compound & symmetry & functional & energy of mixing ΔE$_{mix}$ (reference states: FrRbK$_{2}$Cl$_{4}$ and FrRbK$_{2}$Br$_{4}$, both in space group P2/m) [meV/atom] \\
\hline
monoclinic FrRbK$_{2}$Br$_{3}$Cl & Pm & HSE06 & 1.662 \\
monoclinic FrRbK$_{2}$Br$_{2}$Cl$_{2}$ & P2/m & HSE06 & 4.509 \\